crystal, symmetry, theory, p-type doping limit above the valence-band top [eV], n-type doping limit below the conduction-band bottom [eV]
BeAg2SiTe4, #82, "the study of doping limits (r2SCAN, against HSE06's band edges)", -0.12, 0.96
In2Si2O7, #14, "the study of doping limits (r2SCAN, against HSE06's band edges)", 1.38, -0.70